Computed values

Q: What does PBEsol+DMFT give for a substitutional In impurity at the Zr site in Zr3TiSe8 (space group R-3m) (on 1 of 6 sublattice sites)?
A: The largest long-lived d-shell local moment in the paramagnetic state is 0.035 Bohr magnetons and the largest equal-time local magnetic moment of any d shell is 1.409 Bohr magnetons.

Q: What does PBEsol+DMFT give for a film, in (100) orientation, of Ir8Rh (thickness ≈ 8 Å, indexed as {110} in the underlying cubic cell, Co substituted for the outermost Ir)?
A: The largest long-lived d-shell local moment in the paramagnetic state is 1.293 Bohr magnetons, the largest equal-time local magnetic moment of any d shell is 1.812 Bohr magnetons and the mass enhancement factor is 2.273.

Task: estimate the PBEsol+DMFT result for a neutral missing Co atom in MnCoZn2 (space group P4mm) (cell size N_atoms = 32).
Answer: largest long-lived d-shell local moment in the paramagnetic state 3.388 Bohr magnetons and largest equal-time local magnetic moment of any d shell 3.566 Bohr magnetons

Task: estimate the PBEsol+DMFT result for nickel germanide (NiGe) (space group P213).
Answer: largest long-lived d-shell local moment in the paramagnetic state 0.039 Bohr magnetons, largest equal-time local magnetic moment of any d shell 0.973 Bohr magnetons and mass enhancement factor 1.188

Q: What does PBEsol+DMFT give for the (010) facet of CoPt3Ni2 (space group Cmmm) (11.4 Å thick film)?
A: The largest long-lived d-shell local moment in the paramagnetic state is 1.802 Bohr magnetons and the largest equal-time local magnetic moment of any d shell is 1.988 Bohr magnetons.

Q: What does PBEsol+DMFT give for neutral antisite Ca on the Co sublattice in double perovskite Ca2CoTeO6 (cell size N_atoms = 40)?
A: The largest long-lived d-shell local moment in the paramagnetic state is 2.861 Bohr magnetons and the largest equal-time local magnetic moment of any d shell is 2.887 Bohr magnetons.

Q: What does PBEsol+DMFT give for BaCoNiP2 (space group I-4m2)?
A: The largest long-lived d-shell local moment in the paramagnetic state is 0.266 Bohr magnetons, the largest equal-time local magnetic moment of any d shell is 1.421 Bohr magnetons and the mass enhancement factor is 1.292.

Q: What does PBEsol+DMFT give for TiCr2 (space group Fd-3m)?
A: The largest long-lived d-shell local moment in the paramagnetic state is 0.142 Bohr magnetons and the largest equal-time local magnetic moment of any d shell is 1.992 Bohr magnetons.

Task: estimate the PBEsol+DMFT result for V3Ag4 (space group Fmmm) (remark: doubtful: the cells may differ in a second way, such as a distortion that only some of them made, so their differences needn't come from the stated change).
Answer: largest long-lived d-shell local moment in the paramagnetic state 1.645 Bohr magnetons, largest equal-time local magnetic moment of any d shell 2.543 Bohr magnetons and mass enhancement factor 1.985

Q: What does PBEsol+DMFT give for LaRh2B2N (space group I4/mmm)?
A: The largest long-lived d-shell local moment in the paramagnetic state is 0.000 Bohr magnetons and the largest equal-time local magnetic moment of any d shell is 1.226 Bohr magnetons.

Q: What does PBEsol+DMFT give for iron(III) selenide (Fe2Se3) (space group R-3c)?
A: The largest long-lived d-shell local moment in the paramagnetic state is 0.346 Bohr magnetons, the largest equal-time local magnetic moment of any d shell is 1.685 Bohr magnetons and the mass enhancement factor is 1.450.

Q: What does PBEsol+DMFT give for a neutral missing S atom (site 1 of 4) in WMo2SnS8 (space group P-6m2) (cell size N_atoms = 48)?
A: The largest long-lived d-shell local moment in the paramagnetic state is 0.065 Bohr magnetons and the largest equal-time local magnetic moment of any d shell is 1.739 Bohr magnetons.

Task: estimate the PBEsol+DMFT result for a substitutional Pd impurity at the Rh site in AgRhF4 (space group Cmmm) (dopant: Pd, 12.5%).
Answer: largest long-lived d-shell local moment in the paramagnetic state 1.756 Bohr magnetons and largest equal-time local magnetic moment of any d shell 1.822 Bohr magnetons

Task: estimate the PBEsol+DMFT result for Lu2Cu2Co2AsP3 (space group C2).
Answer: largest long-lived d-shell local moment in the paramagnetic state 0.119 Bohr magnetons, largest equal-time local magnetic moment of any d shell 1.333 Bohr magnetons and mass enhancement factor 1.198

Q: What does PBEsol+DMFT give for neutral antisite Ni on the Zr sublattice in Zr2NiAsP (space group P63/mmc) (cell size N_atoms = 30)?
A: The largest long-lived d-shell local moment in the paramagnetic state is 0.096 Bohr magnetons and the largest equal-time local magnetic moment of any d shell is 0.978 Bohr magnetons.

Task: estimate the PBEsol+DMFT result for WCo3 (space group I4/mmm).
Answer: largest long-lived d-shell local moment in the paramagnetic state 0.257 Bohr magnetons, largest equal-time local magnetic moment of any d shell 1.460 Bohr magnetons and mass enhancement factor 1.480

Task: estimate the PBEsol+DMFT result for Mn2Co3Si (space group Cmmm).
Answer: largest long-lived d-shell local moment in the paramagnetic state 3.497 Bohr magnetons and largest equal-time local magnetic moment of any d shell 3.667 Bohr magnetons

Task: estimate the PBEsol+DMFT result for a substitutional Ag impurity at the Ni site in δ-Al3Ni2 (on 1 of 12 sublattice sites).
Answer: largest long-lived d-shell local moment in the paramagnetic state 0.025 Bohr magnetons and largest equal-time local magnetic moment of any d shell 0.941 Bohr magnetons

Task: estimate the PBEsol+DMFT result for a neutral missing Al atom in WMnFeAl (space group F-43m) (cell size N_atoms = 32).
Answer: largest long-lived d-shell local moment in the paramagnetic state 0.435 Bohr magnetons and largest equal-time local magnetic moment of any d shell 1.901 Bohr magnetons

Task: estimate the PBEsol+DMFT result for a film, in (11-20) orientation, of TiAgIn (approximately 9 Å thick).
Answer: largest long-lived d-shell local moment in the paramagnetic state 0.555 Bohr magnetons, largest equal-time local magnetic moment of any d shell 1.773 Bohr magnetons and mass enhancement factor 1.406

Task: estimate the PBEsol+DMFT result for iron chromium sulfide (FeCr2S4) (space group C2/m).
Answer: largest long-lived d-shell local moment in the paramagnetic state 0.829 Bohr magnetons, largest equal-time local magnetic moment of any d shell 2.132 Bohr magnetons and mass enhancement factor 1.882

Q: What does PBEsol+DMFT give for a substitutional Pb impurity at the Ru site in pyrochlore Lu2Ru2O7 (on 1 of 8 sublattice sites)?
A: The largest long-lived d-shell local moment in the paramagnetic state is 1.747 Bohr magnetons and the largest equal-time local magnetic moment of any d shell is 2.109 Bohr magnetons.

Task: estimate the PBEsol+DMFT result for VCu5 (space group P2/m).
Answer: largest long-lived d-shell local moment in the paramagnetic state 2.648 Bohr magnetons and largest equal-time local magnetic moment of any d shell 3.026 Bohr magnetons

Q: What does PBEsol+DMFT give for Sc2MnRh3 (space group Cmmm)?
A: The largest long-lived d-shell local moment in the paramagnetic state is 3.940 Bohr magnetons and the largest equal-time local magnetic moment of any d shell is 4.043 Bohr magnetons.

Q: What does PBEsol+DMFT give for Cl substituting for Br (next to 1 Mn) in Rb2MnBr4 (space group I4/mmm) (1 in 16)?
A: The largest long-lived d-shell local moment in the paramagnetic state is 4.853 Bohr magnetons and the largest equal-time local magnetic moment of any d shell is 4.868 Bohr magnetons.

Task: estimate the PBEsol+DMFT result for the (0001) surface of Co2Ni3 (space group R-3m) (10.0 Å film).
Answer: largest long-lived d-shell local moment in the paramagnetic state 1.027 Bohr magnetons, largest equal-time local magnetic moment of any d shell 1.675 Bohr magnetons and mass enhancement factor 2.682

Task: estimate the PBEsol+DMFT result for neutral antisite Al on the Ru sublattice in RuCoAl (space group F-43m) (cell size N_atoms = 24).
Answer: largest long-lived d-shell local moment in the paramagnetic state 0.873 Bohr magnetons and largest equal-time local magnetic moment of any d shell 1.678 Bohr magnetons

Task: estimate the PBEsol+DMFT result for S substituting for Se in Nb3MnSe6 (space group P6322) (1 in 24).
Answer: largest long-lived d-shell local moment in the paramagnetic state 4.241 Bohr magnetons and largest equal-time local magnetic moment of any d shell 4.308 Bohr magnetons

Q: What does PBEsol+DMFT give for VRu2Ni (space group P4/mmm)?
A: The largest long-lived d-shell local moment in the paramagnetic state is 0.132 Bohr magnetons, the largest equal-time local magnetic moment of any d shell is 1.820 Bohr magnetons and the mass enhancement factor is 1.244.

Task: estimate the PBEsol+DMFT result for Ti6Ru7Al16 (space group Fm-3m).
Answer: largest long-lived d-shell local moment in the paramagnetic state 0.274 Bohr magnetons and largest equal-time local magnetic moment of any d shell 1.659 Bohr magnetons

Q: What does PBEsol+DMFT give for Fe2Pt2Pd5 (space group C2/m)?
A: The largest long-lived d-shell local moment in the paramagnetic state is 2.899 Bohr magnetons and the largest equal-time local magnetic moment of any d shell is 3.031 Bohr magnetons.

Task: estimate the PBEsol+DMFT result for Fe9Al2Ga (space group P-3m1).
Answer: largest long-lived d-shell local moment in the paramagnetic state 1.731 Bohr magnetons and largest equal-time local magnetic moment of any d shell 2.297 Bohr magnetons